Computed values

crystal & symmetry & system & functional & result \\
\hline
CaSn2ZnO4 & I4mm & +2% biaxial strain in the (001) plane & PET-OMAD-S+D3(BJ) (machine-learned potential) & strain energy E$_s$ 5.383 meV atom⁻¹; average in-plane stress (tensile positive) 2.581 GPa \\
BaSrTi$_2$O$_6$ (BST50) & Cm, no. 8 & (010) in-plane biaxial strain of -0.8% & MACE-MPA-0 (machine-learned potential) & strain energy E$_s$ 1.355 meV atom⁻¹; average in-plane stress (tensile positive) -2.143 GPa \\
Al$_4$As$_2$PSb & Pm, no. 6 & ε_[001] = +0.8%, uniaxial & DFT-PBEsol & strain energy E$_s$ 0.472 meV atom⁻¹; σ (uniaxial, tension positive) 0.811 GPa \\
MoS$_2$Se$_2$W & P3m1, no. 156 & (0001) in-plane biaxial strain of +1.5% & PET-MAD-S 1.6+D3(BJ) (machine-learned potential) & strain energy E$_s$ 6.437 meV atom⁻¹; average in-plane stress (tensile positive) 3.507 GPa \\